Crystal, Space group, Case, Method, Remark, Result
tetragonal Bi2CdMgLi2, P-4m2, "neutral interstitial Li, 24-atom cell, μi = μi(pure element)", r²SCAN+D4, doubtful, defect formation enthalpy ΔHf 0.19 eV
Hf3SSe2Te3, -, "neutral antisite Se on the S sublattice in a sheet, 36-atom supercell", GGA-PBEsol, -, thickness between the outermost atoms 3.386 Å; average outward relaxation of the first-neighbor shell around the defect 0.019 Å; largest host-atom relaxation distance 0.032 Å
rhombohedral ScBi3O6, R-3, -, HSE06, -, median photon energy of the optical transitions 6.985 eV
monoclinic Al6Ni3Co2Ru(100) surface, P2/m, 12.1 Å thin film, BLYP, -, net spin moment 0.01 Bohr magnetons per atom
MgPtIn4, I4/mcm, "(100) surface, 6.9 Å film", vdW-DF2, -, work function φ 4.25 eV
orthorhombic Pt7NiZr, Fmm2, -, N12, doubtful: it includes the strain energy of another functional's geometry, formation energy -0.48 eV atom⁻¹
tetragonal WTaSi4, P4/mmm, -, PET-OMat-S (machine-learned potential), -, formation energy -0.37 eV atom⁻¹
B20 CoSi, P213, "Hf substituting for Co, 6.25% Hf", r²SCAN, -, calculated energy gap between occupied and unoccupied states 0.000 eV